hydroxylated m-HfO₂(1̄11) with 2.3 terminal and 2.3 bridging OH per nm², reaction O-H* + TiF4 → O-TiF3* + HF (first ligand exchange), 1.31 nm² cell; r²SCAN+rVV10 (remark: not checked against measurements); adsorption energy before reaction (negative if bound) -3.05 eV; reaction energy (from the separated reactants to the separated products) -1.92 eV; reaction energy (from the separated reactants to the adsorbed products, before desorption) -2.62 eV; desorption energy of the gaseous product 0.70 eV